At the r2SCAN level, wurtzite GaN with Ca on 18.8% of the cation sites and compensating vacancies on 6.25% of the N sites (stress-free, one quasi-random Ga39Ca9N45 cell, single domain) (remark: the same calculation in r2SCAN+rVV10 missed its lab check) shows a d33 piezoelectric coefficient of 6.4 pm/V, a d31 piezoelectric coefficient of -2.9 pm/V, a d15 piezoelectric coefficient of -5.0 pm/V and a clamped-film piezoelectric coefficient d33,f along c of 4.45 pm/V.